Computed values

nickel monoaluminide [P3m1], (11-20)-oriented surface, 4.1 Å thick film
functional: LDA
electronic density of states near the Fermi level (within about 0.2 eV): 0.910 states/eV per atom

CaTiGeO5 [C2/c], sulfur at the oxygen position (S_O) (next to 1 Ge), sublattice concentration 1/20
functional: HISS
remark: doubtful: the cell isn't fully relaxed
calculated largest spacing between adjacent energy levels near the Fermi level: 4.890 eV
calculated energy gap between occupied and unoccupied states: 4.890 eV

La9In3C2 [P-3m1], neutral nitrogen interstitial (N_i), 28-atom supercell, elemental reference states
functional: PET-OMAD-S (machine-learned potential)
E_f: -2.21 eV

In2AlP3 [Cmc21], (110)-oriented surface, 8.0 Å thick film
functional: GGA-PBEsol
EA: 3.78 eV

CrGaSe3 [Cc], titanium at the chromium position (Ti_Cr), sublattice concentration 1/6
functional: HSE
calculated energy gap between occupied and unoccupied states: 1.266 eV
net spin magnetization integrated over the cell: 16 μB
maximum atom-resolved spin moment: 3.163 μB

Ni2Pd2Cu [Cmcm]
functional: r²SCAN
polycrystalline shear wave velocity: 2.059 km s⁻¹
elastic Debye temperature θD: 297.8 K

SrYF5 [C2/c], chlorine at the fluorine position (Cl_F) (2-fold site), sublattice concentration 1/20
functional: GGA-PBEsol
ΔE_sub: 2.80 eV

VRh6Ga [P4/mmm], iridium at the rhodium position (Ir_Rh) (next to 8 Rh and 4 V), sublattice concentration 1/24
functional: r²SCAN
ΔE_sub: -0.17 eV

Hf5In3 [P4/mmm], (110)-oriented surface, 8.7 Å thick film
functional: HSE
remark: doubtful: it includes the strain energy of another functional's geometry
surface energy: 1.69 J/m^2

Co4NiCu2 [C2/m]
functional: r²SCAN
enthalpy of formation: 0.07 eV/atom

Cu2ZnSnS4 [I-4], Ta substituting for Zn, 1 in 5
functional: r²SCAN+SOC
ΔE_sub: 1.73 eV

Y3NiSn5 [P31m], neutral Sn vacancy (9-fold site), 27-atom cell
functional: HSE
electronic density of states near the Fermi level (within about 0.4 eV): 0.454 states/eV per atom

HfPdSn [P63mc]
functional: GGA-PBEsol
electronic density of states near the Fermi level (within about 0.4 eV): 0.261 states/eV per atom

MgYLuNi9 [R3m]
functional: r²SCAN
enthalpy of formation: -0.34 eV/atom

In5Al3P7Sb [Pm], nitrogen at the phosphorus position (N_P) (site 7 of 7), sublattice concentration 1/14
functional: r²SCAN
a: 7.077 Å
unit-cell edge length b: 4.080 Å
c-axis lattice parameter: 13.46 Å
average distance from the dopant site to its 4 nearest neighbors: 2.218 Å
lattice volume change on a per-atom basis: -3.027 %

Ti2MoGe2Si4 [C222]
functional: PET-OMat-S (machine-learned potential)
bulk modulus: 150 GPa

CdGa5Al5O16 [Cm], neutral missing gallium atom (v_Ga) (site 1 of 4), 27-atom supercell, elemental reference states
functional: MACE-MPA-0 (machine-learned potential)
E_f: 8.73 eV

Zr2NbAu [P4/mmm], neutral missing niobium atom (v_Nb), 32-atom supercell, elemental reference states
functional: BEEF-vdW
remark: doubtful: it includes the strain energy of another functional's geometry
E_f: 1.61 eV

GaAl3P2Sb2 [Cm], (010)-oriented surface, 6.2 Å thick film
functional: r²SCAN
EA: 4.91 eV

bismuth oxyselenide [I4/mmm], cobalt at the bismuth position (Co_Bi), sublattice concentration 1/10
functional: GGA-PBEsol
net spin magnetization integrated over the cell: 2 μB
maximum atom-resolved spin moment: 1.443 μB

RhCo4Pt3 [C2/m], (010)-oriented surface, 6.6 Å thick film
functional: GGA-PBEsol
total magnetic moment per atom: 1.17 μB per atom

Y5HfP6 [C2/m], (010) surface, 5.9 Å film
functional: HSE
calculated band gap: 0.00 eV

TaTi2C2Si [P-3m1]
functional: EV93
electronic density of states near the Fermi level (within about 0.4 eV): 0.279 states/eV per atom

ZrNi4P2 [P42/mnm], neutral missing zirconium atom (v_Zr), 28-atom supercell, elemental reference states
functional: r²SCAN+rVV10
E_f: 3.82 eV

Ca2ZrSnP2N2 [P2/m]
functional: MACE-MPA-0 (machine-learned potential)
Voigt–Reuss–Hill shear modulus: 56.34 GPa
Hill Young's modulus EH: 140.5 GPa
largest normal-mode wavenumber at the simulation cell's Brillouin-zone center: 425.5 1/cm
Poisson's ratio (Hill): 0.247
longitudinal sound speed in the polycrystalline material: 6.199 km s⁻¹
polycrystalline shear wave velocity: 3.594 km s⁻¹

FeNi2 [I4/mmm], (110)-oriented surface, 5.2 Å thick film
functional: GGA-PBEsol
surface energy: 2.74 J/m^2

Ga6SbAs5 [P31m], beryllium at the gallium position (Be_Ga) (site 2 of 3), sublattice concentration 1/18
functional: GGA-PBEsol
remark: doubtful
ΔE_sub: 0.48 eV

SrRu2O6 [P-31m], chlorine at the oxygen position (Cl_O), sublattice concentration 1/18
functional: GGA-PBEsol
remark: doubtful: the cells may differ in a second way, such as a distortion that only some of them made, so their differences needn't come from the stated change
ΔE_sub: 1.01 eV

Ba4SbTe2Br [I4/mmm], neutral tellurium-on-antimony antisite defect (Te_Sb), 40-atom supercell, elemental reference states
functional: AM05
remark: doubtful
E_f: -0.74 eV

CsVS2O8 [P-3]
functional: r²SCAN
calculated largest spacing between adjacent energy levels near the Fermi level: 1.861 eV
calculated energy gap between occupied and unoccupied states: 0.877 eV

vanadium tetraphosphide [C2/m]
functional: MACE-MPA-0 (machine-learned potential)
Voigt–Reuss–Hill shear modulus: 86.95 GPa
Hill Young's modulus EH: 206.3 GPa
Poisson's ratio (Hill): 0.186
longitudinal sound speed in the polycrystalline material: 7.608 km s⁻¹
polycrystalline shear wave velocity: 4.723 km s⁻¹
elastic Debye temperature θD: 630.0 K

Ta5W2CN6 [P3m1]
functional: r²SCAN+SOC
enthalpy of formation: -0.85 eV/atom